{"formula": "trigonal Hf2ZrS6", "sg": "P-31m", "case": "isolated sheet, layer count 2", "xc": "PBE", "electron affinity [eV]": 5.30}
{"formula": "NaYBi", "sg": "I4/mmm", "case": "(100) surface, 4.8 Å film", "xc": "PBEsol", "electron affinity [eV]": 2.75}
{"formula": "(010)-oriented orthorhombic TiGeO4 surface", "sg": "Cmmm", "case": "9.8 Å slab", "xc": "PBE", "electron affinity [eV]": 6.66}
{"formula": "ScTaO4", "sg": "Cmmm", "case": "(100) surface, 13.3 Å film", "xc": "PBE0", "electron affinity [eV]": 5.12}
{"formula": "(100)-oriented orthorhombic GeSiO4 surface", "sg": "Cmmm", "case": "6.1 Å slab", "xc": "TPSS", "electron affinity [eV]": 4.65}
{"formula": "Si2N2O", "sg": "Cmc21", "case": "(010) surface, 11.0 Å film", "xc": "r2SCAN+rVV10", "electron affinity [eV]": 3.13}
{"formula": "(11-20)-oriented hexagonal La2O2S surface", "case": "8.0 Å slab", "xc": "PBE+D3(BJ)", "electron affinity [eV]": 1.63}
{"formula": "(110)-oriented cubic MgO surface", "sg": "Fm-3m", "case": "12.0 Å slab", "xc": "MS2", "electron affinity [eV]": 2.47, "observed": "MgO (Fm-3m): electron affinity 0.85 eV"}
{"formula": "TiO2", "sg": "P6222", "case": "(10-11) surface, 3.9 Å film", "xc": "PBE", "electron affinity [eV]": 4.71, "observed": "TiO2 (phase not stated): electron affinity 4.1 eV"}
{"formula": "(100)-oriented tetragonal LaSbTe surface", "sg": "P4/nmm", "case": "4.4 Å slab", "xc": "LDA", "electron affinity [eV]": 4.96}
{"formula": "alpha-V2O5", "sg": "Pmmn", "case": "(010) surface, 17.3 Å film", "xc": "PBEsol", "electron affinity [eV]": 5.61, "observed": "V2O5 (Pmmn): electron affinity 6.46 eV"}
{"formula": "rock-salt BaSe", "sg": "Fm-3m", "case": "(110) surface, 18.9 Å film", "xc": "PBE+D3", "electron affinity [eV]": 2.29, "observed": "BaSe (cubic, Fm-3m): electron affinity 0.95 eV (298 K)"}
{"formula": "(11-20)-oriented trigonal B3P2Sb surface", "sg": "P3m1", "case": "6.8 Å slab", "xc": "LDA", "electron affinity [eV]": 4.86}
{"formula": "δ-GaSe", "sg": "P6_3mc", "case": "isolated sheet, layer count 2", "xc": "PBE+D3(BJ)", "electron affinity [eV]": 3.99, "observed": "GaSe (phase not stated): electron affinity 3.35 eV"}
{"formula": "monoclinic BiSbTe3", "sg": "P2/m", "case": "isolated sheet, layer count 2", "xc": "PBE+D3(BJ)", "electron affinity [eV]": 4.35}
{"formula": "(11-20)-oriented rhombohedral AlBiO3 surface", "sg": "R-3", "case": "7.6 Å slab", "xc": "PBEsol", "electron affinity [eV]": 3.35}
{"formula": "(100)-oriented tetragonal HfO2 surface", "sg": "P4_2/nmc", "case": "19.5 Å slab", "xc": "LDA", "electron affinity [eV]": 2.18, "observed": "HfO2 (phase not stated): electron affinity 2.7 eV"}
{"formula": "(110)-oriented orthorhombic Zn3SO2 surface", "sg": "Cmc2_1", "case": "10.4 Å slab", "xc": "PW91", "electron affinity [eV]": 4.80}
{"formula": "low cristobalite (SiO2)", "case": "(001) surface, 8.8 Å slab", "xc": "rev-vdW-DF2", "electron affinity [eV]": 4.29, "observed": "SiO2 (amorphous): electron affinity 0.9 eV (300 K, approximate)"}
{"formula": "Sn2GeSeTe2", "sg": "P3m1", "case": "(11-20) surface, 6.4 Å film", "xc": "HSE06@PBE", "electron affinity [eV]": 4.01}
{"formula": "(10-10)-oriented trigonal In6P3SbAs2 surface", "sg": "P31m", "case": "12.8 Å slab", "xc": "r2SCAN+rVV10", "electron affinity [eV]": 3.99}
{"formula": "(100)-oriented monoclinic Si3C2Ge surface", "sg": "C2", "case": "15.2 Å slab", "xc": "PBE+D3(BJ)", "electron affinity [eV]": 4.61}
{"formula": "AgPS3", "sg": "C2/m", "case": "(110) surface, 11.3 Å film", "xc": "HSE06@PBE", "electron affinity [eV]": 3.87}
{"formula": "monoclinic SnSSe", "sg": "C2/m", "case": "isolated sheet, layer count 2", "xc": "PBE+D3(BJ)", "electron affinity [eV]": 5.27}